DFT results

Within DFT-PBEsol, Mg5SSe4 [R3m] is found to have an average volume per atom of 25.4 Å3/atom. rhombohedral Nb-Mo compound Nb<sub>2</sub>Mo<sub>3</sub> [R-3m] was studied in DFT-PBEsol, where its density of states N(E) averaged over approximately E<sub>F</sub> ± 0.2 eV equals 0.564 states/eV per atom, its Hill shear modulus equals 94.03 GPa, its Hill Young's modulus E<sub>H</sub> equals 249.5 GPa, its elastic stiffness constant C<sub>11</sub> equals 362.5 GPa, its elastic stiffness constant C<sub>12</sub> equals 170.5 GPa and its elastic stiffness constant C<sub>13</sub> equals 192.2 GPa. Within DFT-r2SCAN, trigonal Nb-Ti-Al compound NbTiAl<sub>10</sub> [P312] is found to have a resistivity ρ at 300 K of 64.9 uOhm cm. Ti4Ni4In2SbP [I-4] was studied in DFT-PBEsol, where its calculated band gap equals 0.45 eV. tetragonal B<sub>2</sub>CTe [I-42d] was studied in HSEsol, where its calculated minimum vertical band gap equals 0.920 eV. Within PET-OMAD-S (machine-learned potential), hexagonal Zr-Pt-Al compound Zr<sub>6</sub>PtAl<sub>2</sub> [P-62m] is found to have a bulk modulus B<sub>0</sub> of 102 GPa. Within r2SCAN+rVV10, hexagonal MgGeTe<sub>2</sub> [P6<sub>3</sub>mc] is found to have an average volume per atom of 31.8 Å3/atom. tetragonal YCu<sub>2</sub>GeAs [I4mm] was studied in DFT-HSE06, where its average volume per atom equals 17.2 Å3/atom.